With derived from HSE06, and from the study of doping limits (r2SCAN, against HSE06's band edges), we obtain for pyrochlore Y2Ti2O7 (space group Fd-3m) a span between the two doping limits of 2.56 eV.